| compound | space group | system | functional | specific surface energy [J m-2] |
|---|---|---|---|---|
| Ga3Al2As4Sb | Cm | (010) surface, 8.2 Å film | HSE06 | 0.66 |